Calculated properties

Within PBE+D3(BJ), the neutral point defect P_{Sb} in rhombohedral In4PAs2Sb in R3m (relative to the pure elements, supercell of 32 atoms) (remark: doubtful: it includes the strain energy of another functional's geometry) is found to have a formation energy of -0.45 eV. Within AM05, a neutral Mo vacancy (site 1 of 2) in WMoN2 in P3m1 (32-atom cell, from the pure elements) (remark: doubtful: it includes the strain energy of another functional's geometry) is found to have a formation energy of 0.91 eV. A neutral Cd-on-Hg antisite (site 2 of 3) in Cd2Hg3ZnTe6 in P3m1 (36-atom cell, from the pure elements) was studied in PBEsol (remark: doubtful), where its formation energy equals -0.43 eV. The neutral point defect Li_{i} in 3C-aluminium nitride (in the aluminum-rich limit, using a cell of 32 atoms) was studied in PBE (remark: doubtful: it includes the strain energy of another functional's geometry), where its formation energy equals 2.68 eV. The neutral point defect V_{As} (site 3 of 4) in monoclinic In5NAs4 in Cm (relative to the pure elements, supercell of 30 atoms) was studied in PET-OMat-S (machine-learned potential), where its formation energy equals 1.75 eV. A neutral Ta vacancy in TaNbN2 in Amm2 (under +3% of biaxial strain in the (11-20) plane, 32-atom cell, from the pure elements) was studied in PET-OMAD-S (machine-learned potential), where its formation energy equals 1.88 eV. A neutral Ti vacancy (6-fold site) in Ti4BNS2 in P-3m1 (32-atom cell, from the pure elements) was studied in PET-OMAD-S (machine-learned potential), where its formation energy equals 5.07 eV. The neutral point defect N_{i} in hcp elemental magnesium in P63/mmc (relative to the pure elements, supercell of 36 atoms) was studied in r²SCAN, where its formation energy equals -1.51 eV. Within r²SCAN+rVV10, the neutral point defect V_{Sn} in orthorhombic ordered Sn0.125Ge0.875 in Amm2 (in the tin-rich limit, using a cell of 32 atoms) (remark: doubtful: it includes the strain energy of another functional's geometry) is found to have a formation energy of 2.42 eV. A neutral S vacancy (site 6 of 7) in Mg8S7Se in P3m1 (48-atom cell, from the pure elements) was studied in PET-OMat-S (machine-learned potential), where its formation energy equals 4.33 eV. The neutral point defect V_{N} (site 2 of 2) in monoclinic Ge4N4OS in Cm (relative to the pure elements, supercell of 30 atoms) was studied in PET-OMat-S (machine-learned potential), where its formation energy equals 2.42 eV. Within PBEsol, a neutral Ni vacancy in NiAs-type NiTe in P63/mmc (under +0.5% of biaxial strain in the (0001) plane, 32-atom cell, Te-rich) is found to have a formation energy of -0.33 eV. The neutral point defect Li_{i} in rhombohedral SrMgSe2 in R-3m (-1.5% biaxial strain in the (0001) plane (cubic {111}), 28-atom supercell, referenced to the pure elements) was studied in PBE+D3(BJ) (remark: doubtful: it includes the strain energy of another functional's geometry), where its formation energy equals 0.67 eV. Within SevenNet-l3i5 (machine-learned potential), the neutral point defect Te_{i} in cadmium(II) telluride (CdTe) (in the cadmium-rich limit, using a cell of 32 atoms) is found to have a formation energy of 2.29 eV. A neutral H interstitial in TaNbP2 in Cm (24-atom cell, from the pure elements) was studied in r²SCAN, where its formation energy equals 0.00 eV. Within PBE+D3(BJ), the neutral point defect V_{Te} in trigonal ordered ZrS1.5Te0.5 in P3m1 (relative to the pure elements, supercell of 24 atoms) is found to have a formation energy of 1.33 eV. The neutral point defect V_{N} (next to 2 Al, 3 In and 1 Sc) in monoclinic Sc2In3AlN6 in Pm (relative to the pure elements, supercell of 24 atoms) was studied in r²SCAN, where its formation energy equals 2.89 eV. The neutral point defect V_{Pt} in cubic HfPtSi in F-43m (relative to the pure elements, supercell of 24 atoms) was studied in WC (remark: doubtful: it includes the strain energy of another functional's geometry), where its formation energy equals 3.50 eV. The neutral point defect P_{Ga} in orthorhombic ordered Ga0.5Al0.5P in Pmn21 (referenced to the elemental phases, 32 atoms per supercell, biaxial ε_∥ = +1.5% in (001)) was studied in r²SCAN (remark: doubtful: it includes the strain energy of another functional's geometry), where its formation energy equals 3.09 eV. The neutral point defect V_{O} (next to 3 Ga and 1 Mg) in inverse spinel magnesium gallium oxide in Imma (relative to the pure elements, supercell of 28 atoms) was studied in PBEsol, where its formation energy equals 4.97 eV. The neutral point defect Fe_{Co} in tetragonal Fe4Co in I4/m (in the cobalt-rich limit, using a cell of 25 atoms) was studied in PET-OMat-S (machine-learned potential), where its formation energy equals 0.17 eV. Within PBE, the neutral point defect V_{Ga} (site 2 of 2) in triclinic ordered Ga0.5Al0.5As in P1 (relative to the pure elements, supercell of 36 atoms) (remark: doubtful) is found to have a formation energy of 3.48 eV. The neutral point defect V_{Si} (site 2 of 3) in triclinic ordered Sn0.25Si0.25Ge0.5 in P1 (relative to the pure elements, supercell of 24 atoms) was studied in PET-OMat-S (machine-learned potential), where its formation energy equals 1.58 eV. The neutral point defect V_{Sb} in rhombohedral antimony tritelluride (Sb2Te3) in R-3m (in the tellurium-rich limit, using a cell of 35 atoms) was studied in PBE+D3(BJ) (remark: doubtful), where its formation energy equals 1.05 eV.